First-principles data

orthorhombic RuB2 was studied in AM05, where its density of states N(E) averaged over approximately EF ± 0.4 eV equals 0.258 states/eV per atom.